With ωB97X-D3(BJ), we obtain for gaseous MgCpBr⁻ (doublet, anion of: bromo(cyclopentadienyl)magnesium) a shortest Mg–C bond length (central atom to ligand) of 2.408 Å, a longest Mg–C distance from the central atom to a ligand of 2.536 Å, a Mg–Br distance of 2.517 Å and a ∠Br–Mg–Cp of 124 deg. Calculations on gaseous MgCp2(py) (py: pyridine) with PBE0-D3(BJ) yield a shortest Mg-C distance, centre to ligand of 2.380 Å, an upper end of the range of central Mg to ligand C distances of 2.470 Å, a d(Mg-N), centre to ligand of 2.209 Å, an intrinsic atomic orbital charge on the central Mg of 1.74 e and a QTAIM atomic charge q(Mg) at the central atom of 1.73 e.